DFT results

At the DFT (PBEsol) level, the tetragonal Hf₂MoPd (110) surface in P4/mmm (7.0 Å thick layer) shows a work function of 4.34 eV.

At the DFT (r2SCAN) level, the neutral point defect V_Au (6-fold site) in orthorhombic SrAu₃Sn₃ in Pmmn (supercell of 28 atoms) shows a mean outward NN displacement Δr around the defect of -0.079 Å and a maximum atomic displacement in the host lattice of 0.146 Å.

At the DFT (r2SCAN) level, a neutral Pd vacancy (site 3 of 4) in Zr3Pd4Sb4 in P1 (33-atom cell) shows a N(E) within ~0.4 eV of E_F of 0.328 states/eV per atom.

At the DFT (r2SCAN) level, vanadium replacing Sn in orthorhombic ordered Sr₀.₅Ca₀.₅SnO₃ in Pmn2₁ (on 1 of 8 sublattice sites) shows a total magnetization of the cell of 1 Bohr magnetons and a maximum spin magnetic moment on a single atom of 0.857 Bohr magnetons.